Calculated properties

Q: What does HSE06 on r2SCAN geometries give for an O atom (bonded to 2 Ga and 1 Zn; 3.02 Å from the defect) at an O vacancy holding one H (charge +1; as H on metal; the missing O was bonded to 2 In and 2 Ga; nearest metals Ga at 1.8 Å, In at 2.1 Å, Ga at 2.3 Å, In at 2.5 Å and In at 3.6 Å) in a-InGaZnO₄ obtained at a quenching rate of 270 K ps⁻¹ (remark: such values missed their lab check; a learned potential made the glass)?
A: The oxygen-17 quadrupolar coupling C_Q is 5.14 MHz.